Computed values

O-deficient orthorhombic Pca2_1 HfO<sub>2</sub> with uncompensated vacancies on 1.56% of the O sites, (111) film at +2% biaxial strain, Hf32O63 cell, lowest unconstrained path found for polarization reversal in 32 formula units by r²SCAN+rVV10 (remark: not checked against measurements; the saddle is unconfirmed; may be too low; a path that begins at a vacancy wasn't tried) => polarisation switching barrier 25.4 meV per formula unit
polar orthorhombic ZrO<sub>2</sub>, Mg at an interstitial site by r²SCAN with HSE06 band edges + a polaron self-interaction correction (remark: the carriers may be the host's own; a lower state may be missing; a charge may not be stable) => zero-phonon line for hole capture in charge state +1 4.56 eV, relaxation energy E<sub>rel</sub> (hole capture, initial charge +1) 1.09 eV, average phonon energy for hole capture in charge state +1 58 meV, lower bound on the Huang–Rhys factor S for hole capture in charge state +1 18.8, ΔE<sub>b</sub> (classical, nonradiative hole capture, q = +1) 2.76 eV, free-to-bound emission linewidth at room temperature (hole capture in charge state +1) 0.66 eV